Computed values

compound, symmetry, method, high-frequency dielectric constant ε∞ (r2SCAN)
Mg2CdTeSe2, Cmc21, r²SCAN, 5.15
Pb3GeO5, P21, r²SCAN, 5.24
Ca5Al2Sb6, "Pbam, no. 55", r²SCAN, 11.85
wurtzite-derived Zn3WN4, -, r²SCAN, 6.34